HSE06 on r²SCAN geometries run on amorphous InGaZnO4 of low density (4.75 g/cm³), O atom (bonded to 1 In, 1 Ga and 1 Zn at 1.81 to 2.09 Å), defect-free, quenched sample 4 (remark: such values missed their lab check; a learned potential made the glass) finished: ¹⁷O C_Q = 3.97 MHz